DFT results

| Crystal | System | Method | Remark | N-Hf interatomic distance at the saddle point, longer of two bonds the reaction breaks [Å] | Minimum possible magnitude of the TS imaginary frequency [cm-1] |
|---|---|---|---|---|---|
| aminated m-HfO2(001) (3.8 bridging NH2/nm², 3.8 bridging OH/nm²) | etch step *Hf + *NH2 + HF(g) + NH3(g) → *Hf-F + NH3(g) + NH3(g) (HF turning NH2 into NH3, with NH3 as the proton's relay), 1.06 nm² surface cell | r²SCAN+rVV10 | the surface is metastable, as it has a lower form | 2.50 | 191 |